Calculated properties

half-Heusler PtYSb
functional: r2SCAN
density ρ: 9.44 g/cm^3
formation energy with respect to competing phases: -173 meV/atom
E_coh: 5.47 eV atom⁻¹

Mn₆TiGe₆ (Immm)
functional: PBE
density ρ: 7.44 g/cm^3
formation energy with respect to competing phases: 17 meV/atom
E_coh: 4.15 eV atom⁻¹
density of states at the Fermi level: 0.45 per eV per atom

MoVCrO₇ (P-1)
functional: PBE
density ρ: 3.62 g/cm^3
formation energy with respect to competing phases: -27 meV/atom
E_coh: 5.90 eV atom⁻¹

Ni₃BiO₆ (C2/m)
functional: r2SCAN+rVV10
density ρ: 6.84 g/cm^3
E_coh: 4.53 eV atom⁻¹

Li₃BO₃ (P6₃/m)
functional: r2SCAN
density ρ: 2.23 g/cm^3
formation energy with respect to competing phases: 67 meV/atom
E_coh: 5.13 eV atom⁻¹

InNi₄Li (F-43m)
functional: PBEsol
density ρ: 7.90 g/cm^3
density of states at the Fermi level: 0.98 per eV per atom

UPtAs (P63/mmc)
functional: r2SCAN
density ρ: 13.40 g/cm^3
density of states at the Fermi level: 0.644 per eV per atom

Eu2Cr5O10 (P-1)
functional: r2SCAN
density ρ: 5.75 g/cm^3
formation energy with respect to competing phases: 11 meV/atom
E_coh: 5.62 eV atom⁻¹
density of states at the Fermi level: 0.63 per eV per atom

Au₃LaSi (I4mm)
functional: r2SCAN
density ρ: 11.99 g/cm^3
E_coh: 4.45 eV atom⁻¹
density of states at the Fermi level: 0.482 per eV per atom

CsH (I4₁/amd)
functional: r2SCAN
density ρ: 3.48 g/cm^3
formation energy with respect to competing phases: 111 meV/atom
E_coh: 1.66 eV atom⁻¹
observed: CsH (Fm-3m): density 3410 kg/m³ (298 K), cohesive energy 82 kcal/mol

MgNiO₄H₂ (Pm), non-spin-polarized
functional: r2SCAN
density ρ: 4.11 g/cm^3
E_coh: 4.25 eV atom⁻¹

Cd2(CO3)(SeO3) (P21/m)
functional: r2SCAN
density ρ: 5.35 g/cm^3
formation energy with respect to competing phases: 42 meV/atom
E_coh: 4.20 eV atom⁻¹